First-principles data

Compound  Symmetry  System  Theory  Remark  Result
NbVN2  P3m1  +1% uniaxial strain along [1-100]  PBE  -  mean atomic volume 12.0 Å3/atom
zincblende BeS  -  +1.5% uniaxial deformation along [001], cell otherwise fixed  HSE06@PBE  -  calculated minimum direct band gap 6.726 eV
alpha-Ti₃AlC₂  -  +1% equibiaxial strain in (0001)  PBEsol  -  mean atomic volume 12.6 Å3/atom
NaZn₄As₃  P4/mmm, No. 123  -  PET-OMAD-S (machine-learned potential)  doubtful: the cell is unstable against strain in DFT  C11 98.24 GPa; C12 10.66 GPa; C13 19.56 GPa; C33 57.70 GPa; C44 -6.71 GPa